The reaction C4H10O3P* + H2 → BuPO3H2 + H* at a full inhibitor layer of butylphosphonic acid (bound by BuPO3H2 + OH* → PC4H10O3* + H2O; 3.3 per nm²) on amorphous HfO2 with 6.7 OH per nm² (1.19 nm² cell, gas at 10 Pa) was studied in transition-state theory on ωB97M-V//r²SCAN+rVV10 (remark: r2SCAN+rVV10 missed its lab check on layers' densities and losses; one patch of a glass that a learned potential made), where its Arrhenius activation energy E_a with the adsorbed state as initial state, T = 250 °C equals 1.84 eV, its lg(k/s⁻¹) for the reaction starting from the adsorbed state, 250 °C equals -9.2 and its log10 of the reaction probability per surface collision at 250 °C equals -31.6.
Within r²SCAN + T-matrix and Boltzmann transport, the point defect Si(O) in α-alumina (R-3c) (charge state +4, off-site Si (interstitial–vacancy-like), free-carrier scattering neglected, defect concentration 1×10²⁰ cm⁻³, directionally averaged) (remark: this method missed its lab check on dopants that give free carriers; the defect's scattering is probably a little low) is found to have a phonon thermal conductivity at 200 K of 39.4 W/(m·K), a phonon thermal conductivity at 400 K of 19.3 W/(m·K) and a phonon thermal conductivity at 600 K of 13.8 W/(m·K).
a perfect crystal of fcc Cu (tension normal to (111) at 0 K, lateral lattice fixed, no shear, smallest cell so no slip is possible, tensile stress positive) was studied in DFT-PBEsol, where its normal stress σ at a strain of 18% equals 25.1 GPa, its normal stress σ at a strain of 21% equals 25.9 GPa, its normal stress σ at a strain of 24% equals 25.9 GPa, its normal stress σ at a strain of 24.75% equals 25.8 GPa, its normal stress σ at a strain of 25.5% equals 25.7 GPa and its normal stress σ at a strain of 27% equals 25.3 GPa.
The point defect Sb(Ga) in indium gallium zinc oxide (R3m) (modeled as ordered, uncharged defect) was studied in DFT-PBEsol (remark: its small supercell probably lowers the symmetry), where its distance between Sb and its 5th closest O neighbour equals 2.14 Å and its Sb–O stretching force constant for the 5th nearest O atom equals 5.0 eV/Å².
the aqueous cleavage of the Si-N bond of Si(CH3)(OH)2-NHSiH3 (a cluster model of SiCN) by water (3 further explicit waters, in pure water, an alternative to the lowest path found, associative path) was studied in PBE0-D3(BJ)/SMD//B3LYP-D4 (remark: this method missed its lab check; ωB97M-V's Si-N barriers are far below those from measured etch rates), where its ΔG‡ at 25 °C (maximum rise in G from the reactants or any prior minimum) equals 98.8 kJ mol⁻¹.
Within DFT (r2SCAN), an O atom (bonded to 4 Zn; 3.64 Å from the defect) at an O vacancy holding one H (charge +1; as H on metal; the missing O was bonded to 4 Zn; nearest metals Zn at 2.1 Å, Zn at 2.3 Å, Zn at 2.4 Å, Zn at 2.6 Å and Zn at 3.3 Å) in amorphous In-Ga-Zn oxide (In:Ga:Zn = 1:1:4) (remark: not checked against measurements; a learned potential made the glass; includes a lasting rearrangement of the glass; without the cell's charged background, about 0.2 eV higher per unit of positive charge; with the core hole its sign may differ) is found to have an initial-state chemical shift of the O 1s binding energy from its mean in the defect-free film of -0.11 eV and an initial-state O 1s core-level shift (CLS) from the same atom's binding energy in the pristine structure of -0.15 eV.
Within r²SCAN-D4//ωB97X-D3(BJ), the gas-phase dissociative ionization e⁻ + IrMe(CO)4 → IrMe(CO)3 + CO⁺ + 2 e⁻ (remark: not checked against measurements) is found to have a thermochemical threshold at 0 K of 14.98 eV.
a free-standing (001) film of 8 cation layers cut from monoclinic (P21/c) Hf0.5Zr0.5O2 (Hf and Zr in alternate planes, in-plane lattice relaxed, with areas as cut, bare) was studied in r²SCAN+rVV10 (remark: the same calculation in HSE06 missed its lab check; the k-mesh can miss a band edge), where its bulk-referenced ionization potential on the side with the higher vacuum level equals 7.95 eV and its ionization energy from the bulk VBM at the surface with the lower vacuum level equals 7.77 eV.
dirhodium phosphide (Fm-3m) was studied in RPBE + Boltzmann transport with electron-phonon scattering (remark: the same calculation in r2SCAN missed its lab check on Hall coefficients for a constant mean free path), where its ordinary R_H at 295 K (low-field limit, negative if electron-like) equals 2.48 ×10⁻¹⁰ m³/C and its phonon-limited Hall mobility μ_H at 295 K equals 56 cm² V⁻¹ s⁻¹.
Within rev-vdW-DF2, an adlayer of atomic Ir on Ir(111) (1.03 nm² cell) (remark: not checked against measurements) is found to have an adlayer formation energy per adsorbate at 1.0/nm², with bulk Ir as the reference state of 1.83 eV and an adlayer formation energy per adsorbate at 15.5/nm², with bulk Ir as the reference state of -0.01 eV.
The recoil ejection of C from the surface of (100) face of TiC with no adsorbed species (9.722 eV C recoil perpendicular to and away from the surface, outermost site, 5 C–Ti surface bonds, cell area 0.75 nm², 0 K, one run) was studied in r²SCAN molecular dynamics, where its PE gain (t = 49.72 fs) equals 8.28 eV and its PE gain (t = 64.64 fs) equals 8.81 eV.
4L-MoS₂ in the AbA-BcB-AbA-BcB configuration (stacking written from the bottom layer up, anion sites capitalized, field D/ε0 applied normal to the layers, positive toward the top, no relaxation in the field) was studied in r²SCAN+rVV10 (remark: not checked against measurements), where its perpendicular electronic 2D polarizability α_2D/ε_0 (slope of potential step vs. external field) equals 20.56 Å.
the gas-phase oxygen transfer MoO2(acac)2 + CO → MoO(acac)2 + CO2 (acac: acetylacetonate) was studied in transition-state theory with Eckart tunneling on r²SCAN-D4//ωB97X-D3(BJ) (remark: the same calculation in ωB97M-V missed its lab check on rates; spin-contaminated), where its log10 k at 100 °C (high-pressure limit, k in cm³ molecule⁻¹ s⁻¹) equals -25.6, its log10 k at 200 °C (high-pressure limit, k in cm³ molecule⁻¹ s⁻¹) equals -23.1, its log10 k at 300 °C (high-pressure limit, k in cm³ molecule⁻¹ s⁻¹) equals -21.4 and its log10 k at 400 °C (high-pressure limit, k in cm³ molecule⁻¹ s⁻¹) equals -20.2.
Within ωB97M-V//r²SCAN+rVV10, C5Me5H adsorbed on α-cristobalite SiO2(101) with 4.9 single silanols per nm² (non-dissociative adsorption, θ = 0.61 nm⁻²) (remark: the same calculation in r2SCAN+rVV10 missed its lab check) is found to have an E_ads (negative for stable adsorption) of -0.87 eV.
SiN(CH₃)₂(ads) → N(CH₃)₂(ads) + Si(ads) on CoSi(100) (Co/Si termination) was studied in RPBE//rev-vdW-DF2 (remark: not checked against measurements), where its reaction energy with each species adsorbed separately equals -0.22 eV.
Within DFT-PBEsol, polar orthorhombic ZrO₂ (space group 29) with cation-site Ca at 3.12% and compensating O vacancies on 1.56% of the O sublattice ((111) film under -3% biaxial strain, one quasirandom Zr₃₁CaO₆₃ supercell, lowest of the unconstrained polarization-reversal paths found, 32 f.u. reversed) (remark: not checked against measurements; the path passes a structure below both polar states) is found to have a ferroelectric switching barrier of 18.6 meV per formula unit.
Within detailed balance with unit sticking on optB88-vdW//rev-vdW-DF2, surface-bound CF₂CCHC(CF₂)OH on aluminum-terminated θ-CuAl₂(001) (remark: the same calculation in rev-vdW-DF2 missed its lab check on binding energies; some starts fell apart, so it may be short-lived) is found to have a log10 k_des (s⁻¹) at 200 °C of -16.7, a log10 k_des (s⁻¹) at 300 °C of -10.2 and a log10 k_des (s⁻¹) at 400 °C of -5.7.
An O atom (neighbours Zn at 1.91 Å (which has 3 O), Zn at 1.99 Å (4 O), Zn at 2.14 Å (5 O), In at 2.24 Å (4 O); 3.3 Å from the defect) at an O vacancy holding one H (charge 0; as H on metal; the missing O was bonded to 1 In and 2 Zn; nearest metals Zn at 1.8 Å, Zn at 2.0 Å, In at 2.1 Å, In at 3.2 Å and Zn at 3.3 Å) in amorphous In-Zn-O with In:Zn = 1:2 was studied in LAK on r²SCAN geometries (remark: not checked against measurements; a learned potential made the glass; it may ionize in a larger cell; this form is never the stable one in HSE06), where its isotropic hyperfine interaction constant of the ¹⁷O nucleus equals -98.0 MHz, its ¹⁷O hyperfine principal value (smallest in magnitude) equals -90.0 MHz, its intermediate-magnitude principal component of the oxygen-17 hyperfine interaction equals -91.0 MHz and its principal ¹⁷O hyperfine coupling constant of largest magnitude equals -113 MHz.
Within PBE0-D3(BJ)//ωB97X-D3(BJ), gaseous RhF4 (name: rhodium tetrafluoride) (remark: not checked against measurements) is found to have a vertical ionization energy of 12.76 eV, a vertical electron affinity (VEA) of 4.46 eV, an electron affinity (adiabatic) of 4.77 eV and a vertical detachment energy (VDE) of the anion of 5.09 eV.
Within r²SCAN ΔSCF on HSE06 geometries, an O atom (bonded to 4 Hf at 2.10 to 2.27 Å; 5.4 Å into the orthorhombic HfO2 from the interface) in a stack of orthorhombic HfO2(100) on amorphous Al2O3 (remark: atoms' shifts narrowly missed their lab check; one small model of the interface) is found to have an O 1s CLS (ref. mean BE inside o-HfO₂) of 0.23 eV.
Within PBE0-D3(BJ)//ωB97X-D3(BJ), the electron-impact fragmentation of NHBr gas into the cation NBr⁺ and the atomic anion H⁻ (remark: not checked against measurements) is found to have a thermochemical threshold at 0 K of 13.37 eV.
Within LAK on r²SCAN geometries, a Zn atom (bonded to 4 O; to 5 O without the defect; 2.54 Å from the defect) at an O vacancy (charge +2; the missing O was bonded to 4 Zn; nearest metals Zn at 2.0 Å, Zn at 2.4 Å, Zn at 2.4 Å, Zn at 2.5 Å and Zn at 3.2 Å) in amorphous In-Zn-O with In:Zn = 1:5 (remark: such values missed their lab check; a learned potential made the glass; includes a lasting rearrangement of the glass) is found to have a ⁶⁷Zn quadrupolar coupling constant C_Q of -12.5 MHz.
Within scalar-relativistic PBE0, an isolated pair of neutral Sc and I atoms (lowest electronic state found, head-on collision, by centre-of-mass energy) (remark: not checked against measurements) is found to have an internuclear separation at closest approach for E = 1000 eV of 0.610 Å and an internuclear separation at closest approach for E = 3000 eV of 0.4222 Å.
the gas-phase reaction Ta(NEt2)5 + H2S → Ta(NEt2)4(SH) + HNEt2 was studied in PBE0-D3(BJ) (remark: not checked against measurements), where its heat of reaction at 298 K (ΔH, negative if exothermic) equals -60.7 kJ mol⁻¹ and its entropy of reaction, ΔS_rxn (T = 298 K, P = 1 bar) equals 55 J/(mol K).